Calculated properties

With DFT (r2SCAN), we obtain for Hg_{Zn} in BaAg2Zn2 [I4/mmm] (sublattice concentration 1/10) a substitution energy E_sub of -0.43 eV. With r2SCAN+D3(BJ), we obtain for Si_{Ga} in gallium diiodide (GaI2) [C2/m] (sublattice concentration 1/8) (remark: doubtful: it includes the strain energy of another functional's geometry) a substitution energy E_sub of 1.82 eV. Calculations on In_{Si} (13-fold site) in Zr5Si4 [P63/mcm] (sublattice concentration 1/16) with DFT (r2SCAN) yield a substitution energy E_sub of 1.19 eV. With DFT (r2SCAN), we obtain for Ta_{V} (10-fold site) in VNi [Pnma] (sublattice concentration 1/16) a substitution energy E_sub of -0.05 eV. With DFT-LDA, we obtain for Fe_{Cu} (site 2 of 2) in Ni2Ag2Cu2Al9 [P3m1] (sublattice concentration 1/6) (remark: doubtful: it includes the strain energy of another functional's geometry) a substitution energy E_sub of -0.79 eV. Calculations on Ag_{Co} (12-fold site) in Co2Al5 [P63/mmc] (sublattice concentration 1/8) with OFR2 (remark: doubtful: it includes the strain energy of another functional's geometry) yield a substitution energy E_sub of 2.10 eV. Calculations on Pb_{In} (site 6 of 6) in In3P2Sb [Cm] (sublattice concentration 1/18) with DFT-LDA (remark: doubtful: it includes the strain energy of another functional's geometry) yield a substitution energy E_sub of 0.94 eV. With DFT (r2SCAN), we obtain for Cu_{Mg} in Mg2YPt9 [P4/mmm] (sublattice concentration 1/4) a substitution energy E_sub of 2.17 eV. With r2SCAN+rVV10, we obtain for Ni_{Mn} in Y2MnPt3Si4 [P-4m2] (sublattice concentration 1/4) (remark: doubtful: it includes the strain energy of another functional's geometry) a substitution energy E_sub of -3.02 eV. With SevenNet-l3i5 (machine-learned potential), we obtain for Cu substituting for Si in CdSiP2 [I-42d] (1 in 10) a substitution energy E_sub of 1.37 eV. With PET-MAD-S 1.6 (machine-learned potential), we obtain for I_{Te} (site 2 of 3) in Cd2ZnTe3 [Cc] (sublattice concentration 1/18) a substitution energy E_sub of 0.15 eV. With HSE06+D3(BJ), we obtain for Cl_{S} (site 1 of 3) in NbW3S3Se5 [P3m1] (sublattice concentration 1/9) a substitution energy E_sub of 1.15 eV.